With r²SCAN+rVV10, we obtain for a freestanding ZrO$_{2}$ membrane with (111) faces and 5 cation layers, derived from the polar oIII polymorph (Pca2_1) (P ∥ c, 4 H$_{2}$O(ads) per face, 46 Å² cell) (remark: not checked against measurements; some molecules are loosely bound and turn easily; sensitive to the arrangement of H; the k-mesh can miss a band edge) a VBM depth below the vacuum level of the negative polar face of 5.78 eV and an electron affinity E$_{vac}$ − E$_{C}$ on the side with negative bound polarization charge of 2.51 eV.
With r²SCAN+rVV10, we obtain for an unsupported (100) nanosheet comprising 6 cationic layers of antipolar Pbca-Hf$_{0.5}$Zr$_{0.5}$O$_{2}$ (indices in the a, b, c = 10.0, 5.2, 5.1 Å setting, Hf/Zr alternating plane by plane, after adsorption of 2 HCl per side per 27 Å² cell) (remark: the same calculation in HSE06 missed its lab check; sensitive to the arrangement of H; the k-mesh can miss a band edge) an ionization energy from the bulk VBM averaged over both surfaces of 8.86 eV.